Computed values

Y5C3P in Cmcm by r²SCAN -> mass density 4.89 g cm⁻³, energy above the lowest-energy combination of other phases 27 meV/atom, E_coh 5.94 eV atom⁻¹, electronic DOS g(EF) 0.28 per eV per atom
Ba₂La₂NbAs₅ in I4/mmm by r²SCAN -> mass density 5.70 g cm⁻³, energy above the lowest-energy combination of other phases 330 meV/atom, E_coh 4.36 eV atom⁻¹, electronic DOS g(EF) 0.32 per eV per atom
KMn₄F₁₂ in R-3, start: r²SCAN by spin-polarised G0W0 from r2SCAN (with PBEsol+U's spin-orbit coupling added) -> Eg (r²SCAN+G₀W₀+SOC) 1.48 eV, conduction band edge spin splitting (r2SCAN+G0W0 with SOC) 2.20 eV, spin-orbit-corrected offset of the lowest empty d level above EC in single-shot GW starting from r2SCAN 0.00 eV
SnSiF in P1, non-spin-polarized by r2SCAN+rVV10 -> mass density 4.33 g cm⁻³, E_coh 4.38 eV atom⁻¹, electronic DOS g(EF) 0.126 per eV per atom
Mg₂(CH₂O₂N)(BO₃) in P2₁, (001) slab by r2SCAN+rVV10 -> surface energy 0.53 J m⁻²
MgZn₇Se₈ in F-43m by r²SCAN -> formation enthalpy -0.92 eV atom⁻¹
V2RuAg in P4/nmm by r²SCAN -> volume per atom 14.3 A^3/atom
MgTiTe in P4/nmm by r2SCAN+rVV10 (remark: the magnetic order is undecided) -> maximum local magnetic moment 0.35 μ_B, μ_0M_s 0.00 T, absolute value of the spin polarization at EF 0.00 %, energy by which FM order is favored over the best competing order -2 meV per magnetic atom
ZnBeMo₂N₄ in P3m1 by r²SCAN -> formation enthalpy -0.66 eV atom⁻¹
Sb₂Si₃S₆ in P-1 by r2SCAN with spin-orbit coupling -> relative weight of the Rashba component in the r2SCAN conduction-band-edge spin texture 0.00 %, valley splitting Δv of the valence band edge at the r²SCAN level 0.000 meV
PbBiIrSe₄Br in C2/m, non-spin-polarized by r2SCAN+rVV10 -> mass density 7.89 g cm⁻³, E_coh 3.48 eV atom⁻¹, electronic DOS g(EF) 0.268 per eV per atom
SrGaSn₅ in Cm by PBEsol -> formation enthalpy -0.21 eV atom⁻¹
RhZn₃As₃ in P6₃/mmc by r2SCAN+rVV10 -> computed energy band gap 0.00 eV
MnGeSi₂N₅ in P2₁/m by r²SCAN -> formation enthalpy -0.81 eV atom⁻¹
Ca₂La₃Ge₅ in Cmcm by r²SCAN -> volume per atom 26.1 A^3/atom
Rh2Si3Bi in Pm by r²SCAN -> mass density 7.69 g cm⁻³, energy above the lowest-energy combination of other phases 65 meV/atom, E_coh 5.04 eV atom⁻¹, electronic DOS g(EF) 0.22 per eV per atom